DFT results

Compound  Space group  System  Theory  Cutoff frequency for 50% of the phonon heat transport in 100 nm grains [cm⁻¹]  Cutoff frequency for 90% of the phonon heat transport in 100 nm grains [cm⁻¹]
BiCaO3  R3  at 300 K  r²SCAN  56  183